compound, symmetry, system, method, remark, result
phosphorus at a Σ13 (510)[001] symmetrical tilt grain boundary in body-centered cubic molybdenum, -, "interstitial solute, N/A = 1.32 nm⁻²", r²SCAN, -, "shortest P-Mo contact 2.44 Å; Bader partial charge on the P solute -1.29 e; grain boundary expansion relative to the clean boundary, measured along the boundary normal 0.12 Å"
free-standing cubic (P-43m) HfO2(111) slab with 5 cation layers, -, "adsorbate-free, no symmetry breaking allowed", LDA on r2SCAN+rVV10 geometries, not checked against measurements, "polymorph energy of the bulk from which the slab was cut, measured from the monoclinic (P21/c) bulk 127.7 meV per cation"
copper, "Fm-3m, #225", vacancy (VCu), r²SCAN, "this method missed its lab check on diffusion in compounds, but not in pure metals", migration barrier Em 0.81 eV; sum of the defect formation and migration energies 1.96 eV
OH-terminated amorphous SiO2 (4.1 OH nm⁻²), -, "tricarbonyl(2,3-dimethylbutadiene)ruthenium adsorbed on a full inhibitor layer of butylphosphonic acid (bound by BuPO3H2 + OH* → PC4H10O3* + H2O; 3.4 per nm²), surface cell area 1.45 nm², p = 10 Pa", transition-state theory on r2SCAN+rVV10, not checked against measurements; one patch of a glass that a learned potential made; the slab has a lower form; with estimated vibrations, "log10(equilibrium coverage) of the molecularly adsorbed species at 250 °C, as a fraction of sites and with reactions neglected -9.4"